DFT results

When a surface Mo atom (bonded to 2 O and 10 Mo, and to I of the adsorbate; 1.1 Å below the adsorbate-free surface's top heavy atom) beside intact adsorbed EtI on Mo(110) slab with a p(2×1) array of O adatoms in threefold-coordinated hollows (½ monolayer) (surface concentration Γ = 0.89 nm⁻²) is calculated with PBEsol ΔSCF on r2SCAN+rVV10 geometries (remark: its lab check passed, but had no case like this), the binding energy of the Mo 3d5/2 photoemission line (zero at the Fermi level, calibrated using one measured line) is 228.27 eV and the Mo 3d5/2 core-level shift with respect to the substrate line is 0.37 eV.

When a Mo atom (bonded to 2 O and 2 Cl, and to Ni of the surface) of intact adsorbed MoO2Cl2 on bare NiAl(110) surface (surface concentration Γ = 1.08 nm⁻²) is calculated with PBEsol ΔSCF on r2SCAN+rVV10 geometries (remark: its lab check passed, but had no case like this; its calibration, in a metal, may not carry over; less sure for a transition metal in a compound), the binding energy of the Mo 3d5/2 photoemission line (zero at the Fermi level, calibrated using one measured line) is 229.09 eV.

We ran PBEsol ΔSCF on r2SCAN+rVV10 geometries on a Mo atom (in C4H13MoN2; bonded to H and 2 N, and to O of the surface) of the adsorbed product of the step O-Mo(NMe2)3* → O-MoH(NMe2)2* + MeN=CH2 (earlier: Mo(NMe2)4 binds at O-H and loses NMe2 as HNMe2) on (101) face of alpha-cristobalite SiO2 carrying 4.9 hydroxyls per square nanometre as single silanols (surface concentration Γ = 0.61 nm⁻²) (remark: its lab check passed, but had no case like this; not fully relaxed in its magnetic state; its calibration, in a metal, may not carry over; the product may have lower forms; less sure for a transition metal in a compound) and found that its Mo 3d5/2 XPS peak position on a binding-energy scale zeroed at the adsorbate-free surface's vacuum level and calibrated with one measured line is 234.71 eV.

When a Mo atom (bonded to 1 O at 2.41 Å and 10 Mo at 2.60 to 3.25 Å; in the electrode's outer plane) in a stack of metal-insulator-metal structure with Mo(110) electrodes and an amorphous Al2O3 dielectric is calculated with r2SCAN ΔSCF (remark: atoms' shifts narrowly missed their lab check; one small model of the interface; the stack has a lower, rebuilt form), the molybdenum 3d5/2 photoelectron binding energy E_b below the Fermi level, calibrated to one experimental reference line is 228.04 eV and the ΔBE (Mo 3d, vs. electrode-interior mean) is -0.03 eV.

We ran r2SCAN ΔSCF on r2SCAN+rVV10 geometries on a surface Mo atom (bonded to 3 N; 0.3 Å below the surface's top heavy atom; one of 8 alike) of β-Mo2N (001) surface without adsorbates (remark: its lab check passed, but had no case like this; its calibration, in a metal, may not carry over) and found that its binding energy of the Mo 3d5/2 photoemission line (zero at the Fermi level, calibrated using one measured line) is 228.24 eV.